## HgHBr (space group P1)
HSE06+D3(BJ) results
heat of formation: -0.4 eV per atom

## ScPt<sub>2</sub>Zn (space group I4/mmm)
HSE06 results
heat of formation: -1.1 eV per atom

## Li2InGaS4 (space group I-4)
LDA results
remark: doubtful: it includes the strain energy of another functional's geometry
heat of formation: -1.1 eV per atom

## Nb4Si3GeTe4 (space group I-42m)
rVV10 results
heat of formation: -0.4 eV per atom

## LiRh<sub>2</sub>NiC (space group P4/mmm)
MACE-MPA-0 (machine-learned potential) results
heat of formation: -0.1 eV per atom

## MgCd3Ge8 (space group R-3m)
mBEEF results
remark: doubtful: it includes the strain energy of another functional's geometry
heat of formation: 0.2 eV per atom

## wurtzite MgTe
r2SCAN results
heat of formation: -1.1 eV per atom
experiment: formation enthalpy -209.3 kJ/mol (wurtzite, 298 K)

## NaLi5TePo2 (space group Imm2)
optB86b-vdW results
remark: doubtful: it includes the strain energy of another functional's geometry
heat of formation: -0.9 eV per atom